Calculated properties

## Ag₂CuAl₂ (R3̄m, rhombohedral), (101̄1) slab, d_slab = 7.4 Å
EAM (force field) results
surface energy per unit area: 1.2 J m-2

## wolframite-type MgMoO₄ (P2/c, monoclinic), (0 1 0) slab, d_slab = 11.4 Å
DFT (PBEsol) results
surface energy per unit area: 0.5 J m-2